## an adatom of K on free-standing monolayer PdSe2 (pentagonal)
HSE06 results
remark: a hybrid suits the metal reservoir poorly; not checked against measurements
E_form (neutral, bcc K reference): -0.88 eV

## fragmentation of adsorbed CH3CNCH(CH2)CH2 into CH2CH(CH2)N and CH3C adspecies on Al-terminated NiAl(100)
RPBE//rev-vdW-DF2 results
activation energy from the adsorbed reactant: 0.67 eV

## the reactant complex of the gas-phase abstraction ZrF4 + SiCl3 → ZrF3 + SiCl3F, doublet
ωB97M-V//ωB97X-D3(BJ) results
remark: not checked against measurements
enthalpy change from the free reactants at 298 K: -20.7 kJ/mol

## baddeleyite (zirconium dioxide), Si_Zr-Si_Zr associate, charge -1, spin 1/2, about C1 symmetry, nucleus: Zr with 7 O at 2.08 to 2.46 Å, with the most spin
DD-PBE0 on HSE06 geometries results
remark: not checked against measurements; this charge is never the stable one
⁹¹Zr nuclear quadrupole coupling constant (NQCC): -31.8 MHz

## sapphire (aluminum oxide), Ga_Al-Ca_Al associate, charge 0, spin 1/2, about C1 symmetry, nucleus: O with 4 Al at 1.86 to 1.99 Å, 2.56 Å from the atom with the most spin
PBEsol on HSE06 geometries results
isotropic part of the ¹⁷O hyperfine tensor: -3.82 MHz
¹⁷O dipolar hyperfine coupling T (A∥ = a_iso + 2T): -9.90 MHz
nuclear quadrupole coupling constant of ¹⁷O: 1.60 MHz
net spin within the atom's Voronoi cell: 0.060 electrons

## NiSi (nickel monosilicide) (Pnma), random distribution of Ti on the Ni sublattice, 6.2 defects per 100 lattice sites, i.e. 12% of the Ni sublattice, static lattice, directionally averaged
LDA + Kubo-Greenwood on PBEsol geometries results
remark: a cell changed shape, which a film might not allow
residual resistivity ρ0: 169 uOhm cm
ratio of residual resistivity ρ0 to defect content: 27 μΩ cm per % of sites

## the reaction Rh(EtCp)(chd)* → Rh(chd)* + (EtCp)* on Rh(211) precovered with 7.9 NH per nm², 1.78 nm² cell, chd: 1,3-cyclohexadiene
RPBE//rev-vdW-DF2 results
remark: only an estimate, as no saddle converged; it binds differently on the clean surface; the clean surface's value is doubtful
change in apparent activation energy relative to the clean surface, both measured from the gas phase: 3.77 eV

## pristine GaN(10-10), ordered monolayer of the phosphonic acid C6H7O3P (R-PO(OH)2 → RPO3H* + H*, R = phenyl, H* on a surface anion), packing density 2.43 molecules/nm², 2 per supercell
rev-vdW-DF2 results
remark: protons moved, so the layer isn't quite the equation's product
average number of bonds between adsorbate and surface, Nb: 2 per molecule
mean bond length between adsorbate O and surface Ga: 1.86 Å